Computed values

compound; case; method; remark; result
hydrogen-passivated silicon (001) surface with 2×1 periodicity; "reaction SiCl4(g) + H* → SiCl3* + HCl(g) (exchange with a surface group; the two bonds swap partners) at a surface Si atom, 2.36 nm² cell"; r2SCAN+rVV10; -; "d(Si–Si) at the TS (bond formed) 2.78 Å; TS distance between the Cl and H atoms that become bonded 1.97 Å; transition-state interatomic distance of the Si–Cl bond broken in the reaction 3.02 Å; transition-state interatomic distance of the Si–H bond broken in the reaction 1.76 Å; lower bound on the magnitude of the imaginary frequency at the transition state 452 cm^-1"
clean Re(0001); ordered monolayer of the thiol C4H10S (R-SH → RS* + ½ H2, R = butyl), 5.08 molecules per nm², 1 per cell; BEEF-vdW on rev-vdW-DF2 geometries; not checked against measurements; "reaction energy per molecule relative to the uncoated surface and gas-phase molecules (negative = favorable) -1.84 eV; φ (uncoated substrate) 5.23 eV"